CaAs2O6 [P-31m, no. 162] by r2SCAN+U, scaled to measurement -> energy of Mn²⁺'s emission from r2SCAN+U 2.39 eV
NaMgF3 [Pnma] by r2SCAN+U, scaled to measurement -> energy of Mn²⁺'s emission from r2SCAN+U 2.01 eV
layered perovskite K2MgF4 by r2SCAN+U, scaled to measurement -> energy of Mn²⁺'s emission from r2SCAN+U 1.98 eV
CaRe2O8 [P-3m1] by r2SCAN+U, scaled to measurement -> energy of Mn²⁺'s emission from r2SCAN+U 1.80 eV
Mg4Nb2O9 [P-3c1, no. 165] by r2SCAN+U, scaled to measurement -> energy of Mn²⁺'s emission from r2SCAN+U 1.47 eV
MgZrO3 [R-3] by r2SCAN+U, scaled to measurement -> energy of Mn²⁺'s emission from r2SCAN+U 1.86 eV
CaGeF6 [Fm-3m, no. 225] by r2SCAN+U, scaled to measurement -> energy of Mn²⁺'s emission from r2SCAN+U 2.53 eV
olivine-type Mg2GeS4 by r2SCAN+U, scaled to measurement -> energy of Mn²⁺'s emission from r2SCAN+U 1.71 eV